Cs2K2CdAs2 [R-3m] / HSE06 / polycrystalline shear modulus in the Voigt-Reuss-Hill approximation 5.75 GPa / Young's modulus (Voigt–Reuss–Hill average) 15.13 GPa / C11 22.72 GPa / C12 7.70 GPa / C13 8.11 GPa / C33 30.27 GPa
WPt8 [I4/mmm], (001) surface, 7.8 Å film / PBEsol / N(E) within ~0.2 eV of E_F 1.149 states/eV per atom
LaRuPdSi2(1 0 0) surface [I-4m2], 8.2 Å film / HSE06 / calculated energy band gap 0.00 eV
Pt3AgCu4 [Pmm2] / PBEsol / E_form -0.06 eV per atom
LaZn2GaAl [Imm2], (010) surface, 10.5 Å film / r²SCAN+SOC / N(E) within ~0.2 eV of E_F 0.522 states/eV per atom
GaAlAsSb(0 1 0) surface [Pmc2_1], 7.2 Å film / HSE12s / calculated energy band gap 1.07 eV
XA-type Mn2CoGa / N12 (remark: doubtful) / N(E) within ~0.4 eV of E_F 0.600 states/eV per atom / spin polarisation near the Fermi level 57.68 % / max. atomic spin moment m_s 2.396 μ_B
BiCrS3 [P-1] / r²SCAN+rVV10 / unit-cell parameter a 3.684 angstrom / b 6.625 angstrom / c lattice constant 8.976 angstrom
Hf3S2SeTe3 [Cm], nanosheet, 2 layers / HSE06+D3(BJ) (remark: doubtful) / calculated smallest valence-to-conduction band gap at the same k-point 0.276 eV
IrCo6Ni [P-6m2], V_Co (q = 0) defect (site 1 of 2), 24-atom cell / r²SCAN+rVV10 / N(E) within ~0.4 eV of E_F 0.816 states/eV per atom / spin polarisation near the Fermi level -58.75 % / total spin magnetic moment of the cell 35.72 μ_B / max. atomic spin moment m_s 2.014 μ_B
Sb2AsS2 [C2/m] / r²SCAN+D3(BJ) / N(E) within ~0.4 eV of E_F 0.015 states/eV per atom
Ta7Mo [P2/m], Nb_Ta defect (site 2 of 4), 1 in 28 / r2SCAN / substitutional energy 0.03 eV
SrY4In5(1 0 1) surface [P4/mmm], 11.1 Å film / HSE12s (remark: doubtful) / N(E) within ~0.2 eV of E_F 0.670 states/eV per atom
Hf2Pt2AlSb [Fdd2], Y_Hf defect, 1 in 8 / HSE06 / calculated maximum bandgap in the neighbourhood of the Fermi energy 1.150 eV / calculated E_LUMO − E_HOMO 0.000 eV
Ti2CoNi2Si4 [P3m1], V_Ni (q = 0) defect (next to 5 Si and 3 Ti), 36-atom cell / SOGGA / N(E) within ~0.4 eV of E_F 0.378 states/eV per atom
In3GaSc2P6 [C222] / HSE06 / calculated energy band gap 2.20 eV